First-principles data

wz-ZnO with Zr and compensating vacancies on 4.17% and 4.17% of the cation lattice sites, respectively, zero external stress, random alloy modelled by one Zn44Zr2O48 SQS
functional: r2SCAN+rVV10
Q_Bader(Zn), mean: 1.29 e
Q_Bader(Zr), mean: 2.55 e
Q_Bader(O), mean: -1.29 e

amorphous indium zinc oxide with an atomic In:Zn ratio of 1:5, O atom (bonded to 1 In and 3 Zn; 3.80 Å from the defect) at interstitial H (charge -1; as a hydroxyl; nearest metals Zn at 2.4 Å, Zn at 2.6 Å, Zn at 2.7 Å, Zn at 2.9 Å and Zn at 3.0 Å)
functional: r²SCAN
remark: not checked against measurements; a learned potential made the glass; it may ionize in a larger cell; metals trap two of the electrons, and in HSE06 such forms are almost never as stable as charge +1; without the cell's charged background, about 0.2 eV higher per unit of positive charge; with the core hole its sign may differ
initial-state O 1s core-level binding energy shift relative to the O average in the defect-free film: -0.03 eV
initial-state chemical shift of the O 1s XPS binding energy from the same atom's defect-free value: 0.10 eV

amorphous In-Zn oxide (In:Zn = 5:1), O atom (bonded to 3 In; 3.25 Å from the defect) at an O vacancy with one H 3.7 Å away (charge -1; as H on metal; the missing O was bonded to 3 In; the metals nearest to the vacant site are In at 1.9 Å, In at 2.0 Å, In at 2.4 Å, In at 2.7 Å and Zn at 4.0 Å)
functional: LAK on r2SCAN geometries
remark: such values missed their lab check; a learned potential made the glass; the structure isn't a minimum in HSE06; it may ionize in a larger cell; metals trap two of the electrons, and in HSE06 such forms are almost never as stable as charge +1
¹⁷O C_Q: 4.63 MHz

RhSi [Pnma], Cl trapped at a vacancy of Rh, Cl next to 4 Si and 1 Rh
functional: PBEsol on rescaled r2SCAN geometries
remark: not checked against measurements
binding energy of interstitial chlorine to the vacancy excluding ZPE (positive for attraction): 3.80 eV
trapping energy of interstitial chlorine at the vacancy (positive if trapping is favourable, including r2SCAN zero-point energy): 3.80 eV

hydroxylated (001)-oriented monoclinic HfO2 surface with 7.6 × 10¹⁴ bridging OH/cm², band of the Mo-O stretch of O bonded to Mo (one mode per cell) at the reacting site after the step O-H* + O-MoO2Cl* → (O)2MoO2* + HCl (earlier: MoO2Cl2 binds at O-H and loses Cl as HCl), cell area 1.1 nm²
functional: r2SCAN+rVV10
remark: such values missed their lab check in r2SCAN+rVV10; the product may have lower forms
harm. freq.: 1021 1/cm
harmonic wavenumber after deuteration (H → D): 1020 1/cm

bare Mo(110), C atom (bonded to N and 3 C) of intact adsorbed tBuNH2, coverage 0.89 per nm²
functional: r2SCAN ΔSCF on r2SCAN+rVV10 geometries
remark: its lab check passed, but had no case like this
C 1s core-level binding energy (CLBE, Fermi-level reference, aligned to one measured peak): 286.69 eV

Cu [#225], Zn_Cu-H_i pair, supercell of 108 sites, pair distance 3.99 Å, 1 shared host neighbour, H with 6 neighbouring Cu
functional: RPBE on rescaled r2SCAN geometries
remark: not checked against measurements
binding energy of the complex (positive if association is favoured): -0.001 eV

beta-Ga2O3 [#12], iron–silicon complex (Fe_Ga–Si_Ga), most stable configuration of each charge state
functional: DD-r2SCAN
remark: the supercell may bias an open shell's anisotropy; not checked against measurements
biaxial strain coefficient of the formation energy ((001) plane, tensile strain positive) in charge state +1, Fermi energy at the valence-band maximum: 35 meV/%
first derivative of the defect formation energy with respect to tensile strain, [100] uniaxial stress, q = +1, Fermi level pinned at the top of the valence band: -3 meV/%

homogeneous gas reaction in which ReF6 and TiCl4 swap ligands to yield ReClF5 and TiCl3F
functional: PBE0-D3(BJ)//ωB97X-D3(BJ)
remark: not checked against measurements; strong spin-orbit coupling is left out
relative enthalpy of the transition state at 298 K, doublet path, step 1/2, versus separated reactants: 60.2 kJ mol⁻¹

Ga1 N1, germanium–zinc complex (Ge_Ga–Zn_Ga), charge 0, atom: N with 1 Ge at 1.85 Å, 2 Ga at 1.95 to 1.96 Å and 1 Zn at 2.07 Å, 1.8 Å from the defect
functional: r2SCAN ΔSCF
remark: such values missed their lab check
N 1s core-level shift relative to the perfect crystal: 0.13 eV
initial-state N 1s binding-energy shift with respect to the pristine crystal: 0.12 eV
ΔE_B(N 1s) due to final-state effects (vs. the pristine host): 0.01 eV

bond-breaking attack by aqueous H2O2, whose O–O bond stays intact, on the Hf–O bond of the Hf-silicate model cluster HfF3–OSi(OH)3, 3 extra explicit H2O, [etchant] = 1 M, incoming ligand coordinates to the metal first
functional: r2SCAN-D4/SMD//B3LYP-D4
remark: this method missed its lab check; B3LYP-D4 and ωB97M-V disagree, so the saddle may be misplaced; the metal has fewer neighbors than in many solids, so may react far more easily than its film; the metal may hold too few waters; ωB97M-V's barriers on metals are below measured ones; forms with a further bridge, which can be much lower, were left out
Gibbs energy of activation at 25 °C taken as the largest increase from the reactants or any preceding minimum: 30.1 kJ mol⁻¹
log₁₀(k_TST/s⁻¹) per bond (25 °C, [etchant] = 1 M): 7.5

dication [Sc(NH2O)(H2O)5]²⁺ in water, distorted pentagonal bipyramidal, singlet, ligand bound by 1 O on N and 1 amine N; ligand, in any protonation state: hydroxylamine
functional: B3LYP-D4/C-PCM with no outer waters
bond length from Sc to the ligand's O on N: 1.984 Å
Sc–N_amine bond distance: 2.177 Å
r_min(Sc–O_water): 2.179 Å
Sc–H2O bond length (max): 2.262 Å

hydroxylated Y2O3 (bixbyite) (111), 3.1 bridging OH/nm^2, reaction O-H* + SiH3(NiPr2) → O-SiH3* + HNiPr2 (first ligand exchange), 1.94 nm² surface cell
functional: rev-vdW-DF2//r2SCAN+rVV10
remark: not checked against measurements
pre-reaction adsorption energy, negative when bound: -1.05 eV
energy of the separated products relative to the separated reactants: 0.01 eV
overall reaction energy at the best site found, separated reactants to separated products: -0.92 eV
reaction energy excluding product desorption (separated reactants to adsorbed products): -0.72 eV
product desorption energy: 0.72 eV

amorphous indium gallium oxide with an atomic In:Ga ratio of 1:2, Ga atom (bonded to 4 O; 2.44 Å from the defect) at interstitial H (charge -1; as a hydroxyl; nearest metals Ga at 2.4 Å, In at 2.7 Å, Ga at 2.8 Å, Ga at 3.1 Å and Ga at 3.2 Å)
functional: r²SCAN
remark: not checked against measurements; a learned potential made the glass; metals trap two of the electrons, and in HSE06 such forms are almost never as stable as charge +1; includes a lasting rearrangement of the glass; without the cell's charged background, about 0.2 eV higher per unit of positive charge; with the core hole its sign may differ
initial-state Ga 1s core-level binding energy shift relative to the Ga average in the defect-free film: -0.43 eV
initial-state chemical shift of the Ga 1s XPS binding energy from the same atom's defect-free value: -0.17 eV

Nb3Al [Pm-3n], free-standing 0.58 nm diameter [110] nanowire, 11 atoms per repeat, as Al3Nb8, 300 K, current along the wire
functional: RPBE on rescaled r2SCAN geometries
remark: not checked against measurements; partly reconstructed from the ideal cut; functionals differ widely on its moments; very sensitive to the Fermi level
ballistic conductance at E − E_F = -0.2 eV: 0.969 G₀
ballistic conductance at E − E_F = -0.1 eV: 0.665 G₀
ballistic conductance at E − E_F = +0.1 eV: 1.42 G₀
ballistic conductance at E − E_F = +0.2 eV: 1.22 G₀

bixbyite In2O3 [Ia-3], Cd on In's site, on the In site with 6 O neighbours at a mean 2.19 Å, net spin 2 μB at charge +1 and 1 μB at charge 0
functional: HSE06
remark: the same atoms are lower as another defect; the host itself traps this carrier about as well
(+/0) CTL above the VBM: 0.42 eV
donor ionization energy (+/0): 2.19 eV